Formula	System	Functional	Remark	Result
Rh(CH2CHCH2)(CO)2* + O* → Rh(CO)2* + CH2CHCH2O* on Rh(111) (7.9 O/nm² precoverage)	slab area 1.01 × 10⁻¹⁴ cm² per cell	harmonic transition-state theory on rev-vdW-DF2	this method missed its lab check on clean surfaces' barriers; the layer rearranges into a higher form than its reference, and a lower one may exist; the barrier may be too high, as the path starts above the reactants' lowest state; the search may have missed a lower arrangement of the layer; the barrier may be too low, as DFT didn't follow the whole path; DFT didn't follow the whole path; may be too fast, as any rise to the separated fragments isn't counted	log10 of the forward rate constant in s⁻¹ at 200 °C, per site at unit coverages -9.9; log10 of the forward rate constant in s⁻¹ at 300 °C, per site at unit coverages -5.7; log10 of the forward rate constant in s⁻¹ at 400 °C, per site at unit coverages -2.6
Ir(cod)(Cp)* → Ir(cyclo[CCH2CH2CHCHCH2CH2CH])(Cp)* + H* on Ir(211)	cod: 1,5-cyclooctadiene	harmonic transition-state theory on RPBE//rev-vdW-DF2	an adsorbate's ring lies on the surface, and has nearly left its metal; the barrier may be far too high, as the path may not begin at the reactant's lowest pose	decadic logarithm of the forward rate coefficient in s⁻¹ at 200 °C 2.2; decadic logarithm of the forward rate coefficient in s⁻¹ at 300 °C 4.1; decadic logarithm of the forward rate coefficient in s⁻¹ at 400 °C 5.4
reaction H2* → 2 H* on Mo(110) precovered with 1.7 PhMe per nm²	slab area 1.75 × 10⁻¹⁴ cm² per cell	harmonic transition-state theory on rev-vdW-DF2	this method missed its lab check on clean surfaces' barriers; the search may have missed a lower arrangement of the layer	decadic logarithm of the forward rate coefficient in s⁻¹ at 200 °C 13.0; decadic logarithm of the forward rate coefficient in s⁻¹ at 300 °C 13.1; decadic logarithm of the forward rate coefficient in s⁻¹ at 400 °C 13.1; log10(k_rev/s⁻¹) at 300 °C, per site at unit coverages 4.0; log10 of the reactive sticking coefficient at 300 °C, neglecting site blocking by the layer 0.0
reaction Ru(cymene)* + O* → Ru(cyclo[C(CH(CH2)(CH3))CHCHC(CH3)CHCH])* + OH* on Ru(10-15)	cymene: p-cymene	harmonic transition-state theory on rev-vdW-DF2	this method missed its lab check on barriers; an adsorbate's ring lies on the surface, and has nearly left its metal	log10 of the forward rate constant in s⁻¹ at 200 °C, per site at unit coverages -2.4; log10 of the forward rate constant in s⁻¹ at 300 °C, per site at unit coverages 0.3; log10 of the forward rate constant in s⁻¹ at 400 °C, per site at unit coverages 2.1
the reaction Al(CH3CH(CH2)CH3)(acac)* → Al(CH3CH(CH2)CH3)* + acac* on Al/Cu-terminated θ-CuAl2(101)	acac: acetylacetonate	harmonic transition-state theory on optB88-vdW//rev-vdW-DF2	the same calculation in rev-vdW-DF2 missed its lab check on barriers	decadic logarithm of the forward rate coefficient in s⁻¹ at 200 °C -0.4; decadic logarithm of the forward rate coefficient in s⁻¹ at 300 °C 2.2; decadic logarithm of the forward rate coefficient in s⁻¹ at 400 °C 4.1; log10(k_rev/s⁻¹) at 300 °C, per site at unit coverages 8.3
NiCl2(ad) + Al(CH3CH(CH2)CH3)2(ad) → NiCl(ad) + Al(CH3CH(CH2)CH3)2Cl(ad) on Ni2Al3(10-11) (Al-terminated)	-	harmonic transition-state theory on r2SCAN+rVV10//rev-vdW-DF2	the same calculation in rev-vdW-DF2 missed its lab check on barriers; a lower path, on which other bonds change too, may exist	log10 of the forward rate constant in s⁻¹ at 200 °C, per site at unit coverages 0.7; log10 of the forward rate constant in s⁻¹ at 300 °C, per site at unit coverages 2.8; log10 of the forward rate constant in s⁻¹ at 400 °C, per site at unit coverages 4.3; log10(k_rev/s⁻¹) at 300 °C, per site at unit coverages 3.9
the reaction AlH2(N(CH3)2)* → AlH(N(CH3)2)* + H* on Al-terminated NiAl(100)	-	harmonic transition-state theory on rev-vdW-DF2	this method missed its lab check on barriers	decadic logarithm of the forward rate coefficient in s⁻¹ at 200 °C 9.6; decadic logarithm of the forward rate coefficient in s⁻¹ at 300 °C 10.3; decadic logarithm of the forward rate coefficient in s⁻¹ at 400 °C 10.8; log10(k_rev/s⁻¹) at 300 °C, per site at unit coverages 10.2; log10 of the reactive sticking coefficient at 300 °C 0.0
surface dissociation step SiF2N(CH3)2* + * → SiFN(CH3)2* + F* on Co/Si-terminated CoSi2(110)	-	harmonic transition-state theory on rev-vdW-DF2	this method missed its lab check on barriers	decadic logarithm of the forward rate coefficient in s⁻¹ at 200 °C 6.6; decadic logarithm of the forward rate coefficient in s⁻¹ at 300 °C 7.8; decadic logarithm of the forward rate coefficient in s⁻¹ at 400 °C 8.6
the reaction Si2Cl6* → 2 SiCl3* on Ni/Si-terminated NiSi(111) precovered with 1.7 CH2CHCH2 per nm²	1.16 nm² cell	harmonic transition-state theory on r2SCAN+rVV10//rev-vdW-DF2	the same calculation in rev-vdW-DF2 missed its lab check on clean surfaces' barriers; the layer rearranges into a higher form than its reference, and a lower one may exist; DFT didn't follow the whole path; may be too fast, as any rise to the separated fragments isn't counted	decadic logarithm of the forward rate coefficient in s⁻¹ at 200 °C -2.2; decadic logarithm of the forward rate coefficient in s⁻¹ at 300 °C 0.3; decadic logarithm of the forward rate coefficient in s⁻¹ at 400 °C 2.1; log10 of the reactive sticking coefficient at 300 °C, neglecting site blocking by the layer -11.4